First-principles data

We ran Tersoff (force field) on SiGe (P63mc) (-4.5% biaxial strain in the (11-20) plane) and found that its energy relative to the unstrained cell is 53.07 meV/atom and its mean in-plane stress, positive in tension is -9.299 GPa.
We ran PET-OMat-S (machine-learned potential) on YGa2AlN4 (Pm, no. 6) (-2.4% biaxial strain in the (001) plane, other dimensions held) and found that its energy relative to the unstrained cell is 16.39 meV/atom and its mean in-plane stress, positive in tension is -8.805 GPa.
When W2Se3Te (Imm2, no. 44) (-3.6% biaxial strain in the (010) plane) is calculated with PET-OMat-S+D3(BJ) (machine-learned potential), the energy relative to the unstrained cell is 36.52 meV/atom and the mean in-plane stress, positive in tension is -8.085 GPa.
When InCu7O4 (P2/m) (+2% uniaxial strain along [001]) is calculated with GGA-PBEsol, the energy relative to the unstrained cell is 0.814 meV/atom and the uniaxial stress, positive in tension is 0.947 GPa.